DFT results

We ran r2SCAN on a neutral Ga vacancy (site 1 of 2) in In3Ga2Al2P7 (space group R3m) (42-atom cell, from the pure elements) (remark: doubtful) and found that its formation energy is 3.8 eV.

We ran r2SCAN on tetragonal RuMn₇N₈ (space group P4/mmm) (two widely spaced dopants) (remark: not the ground state) and found that its d_min(Ru–Ru) is 4.228 angstrom.